First-principles data

crystal  space group  case  theory  remark  result
added Sb atom in a-Al2O3  -  charge q = -1, E_F − E_VBM = E_g/2, mean of the per-cell minimum-energy sites  DD-PBE0 on r2SCAN geometries  not checked against measurements; a learned potential made the glass  dissolution energy with respect to a free Sb atom 2.07 eV
bare β-Si3N4(0001)  -  reaction MeOH → OMe* + H* (dissociative adsorption), A_cell = 1.50 nm²  HSE06-D3(BJ)//r2SCAN+rVV10  -  computed band gap of the thin slab before the reaction step (surface states included) 3.77 eV; ε_HOMO of the starting slab relative to the vacuum level -6.76 eV; vacuum-aligned lowest empty level of the slab before the surface reaction -2.99 eV; computed electronic gap of the thin slab model with its surface states after reaction and before any product desorbs 3.32 eV
gas-phase dissociation InH2(NHMe)⁻ → InH2⁻ + NHMe  -  -  ωB97M-V//ωB97X-D3(BJ)  not checked against measurements  energy of dissociation at 0 K 1.92 eV
platinum dialuminide  Fm-3m  N hopping between interstitial positions, N surrounded by 2 Al and 1 Pt at the rate-determining saddle point for three-dimensional diffusion  DFT (r2SCAN)  -  vibrational quantum of N for the lower of two modes orthogonal to the reaction coordinate (rigid host) 37 meV; upper local-mode energy ħω_⊥ of nitrogen transverse to the path (frozen host) 92 meV
vanadium on W's site in free-standing monolayer WS2 (2H) under 2% biaxial compression  -  -  dielectric-dependent range-separated hybrid r2SCAN  such values missed their lab check  (0/-) level relative to the valence band maximum 0.98 eV; (0/-) level's depth below the conduction band minimum 2.14 eV; CTL (0/-1) w.r.t. vacuum -5.38 eV
clean RuAl(110) surface  -  N atom (bonded to 2 C and Si, and to Ru of the surface; one of 2 alike) of intact adsorbed SiH(NMe2)3, 1.00 nm⁻² coverage  r2SCAN ΔSCF on r2SCAN+rVV10 geometries  not checked against measurements; at best metastable, as a reacted form is lower; the hole is probably overscreened in this small cell  chemical shift ΔE_b of the N 1s core level, vacuum-referenced by adding the adsorbate-free surface's work function, relative to N bound to 2 C and Si in an isolated HSi(NMe2)3 molecule 0.71 eV; final-state (screening) part of the N 1s shift (relative to N bonded to 2 C and Si in gaseous SiH(NMe2)3, after adding the adsorbate-free surface's work function) -2.31 eV
gaseous SiH2F⁺  -  singlet, cation of: fluorosilyl radical  ωB97X-D3(BJ)  -  Hirshfeld charge on Si 0.99 e; Hirshfeld partial charge on each hydrogen atom 0.05 e; Hirshfeld charge on F -0.08 e
the reaction CH3CHCH* → CH3CCH* + H* on Si-terminated TaSi2(10-12)  -  -  r2SCAN+rVV10//rev-vdW-DF2  not checked against measurements  reaction energy E_rxn, non-interacting separate adsorbates -0.12 eV
single-atom K on a suspended graphene sheet with a 4O-substituted divacancy rim  -  -  r2SCAN+rVV10  this method missed its lab check  binding strength at the deepest site, measured from the isolated atom (positive if bound) 2.01 eV; saddle-point energy for permeation relative to the free atom 1.49 eV; lowest-energy-site energy with respect to bulk potassium -1.09 eV; formation energy of the pass-through transition state, referenced to bulk K 2.41 eV; most favourable site energy, adatom on the perfect sheet taken as zero -0.55 eV; energy of the penetration transition state referenced to the adatom on the pristine sheet 2.95 eV
amorphous InGaZnO4 of low density (4.75 g/cm³)  -  Zn atom (with a share of the trapped electrons; neighbours O at 1.92 and 2.02 Å; nearest metal Zn at 2.32 Å; 4.16 Å from the defect) at interstitial H (charge -1; as a hydroxyl; nearest metals Zn at 2.4 Å, Zn at 2.4 Å, Zn at 2.5 Å, Zn at 2.5 Å and Ga at 2.6 Å)  HSE06 ΔSCF on r2SCAN geometries  not checked against measurements; a learned potential made the glass; it may ionize in a larger cell; metals trap two of the electrons, and in HSE06 such forms are almost never as stable as charge +1; without the cell's charged background, about 0.2 eV higher per unit of positive charge  XPS chemical shift ΔE_b of the Zn 2p level relative to its mean in the defect-free film -0.45 eV
RuTi  Pm-3m  Co diffusion by exchange with a vacancy, replacing ruthenium, paired with a vacancy on the Ru sublattice, rich limits from elemental solids or vacancy formation energy falling to zero, secondary compounds ignored  PBEsol on r2SCAN geometries  the same calculation in r2SCAN missed its lab check; an upper bound; diffusion in real samples may be far faster  Q with thermal equilibrium vacancies (Ru-rich limit) 6.74 eV; Q with thermal equilibrium vacancies (Ti-rich limit) 5.23 eV
orthorhombic nickel monosilicide  Pnma  Cr–vacancy pair moving on the Ni sublattice, path: the lowest for long-range travel along one line  RPBE  a rival form or path lies close; not checked against measurements  pressure derivative of the migration barrier, dE_m/dP 3.0 Å3; ∂E_m/∂ε_biax in the (001) plane, tensile strain positive -163 meV/%; slope of the hopping barrier versus tensile strain for uniaxial loading along [100] -125 meV/%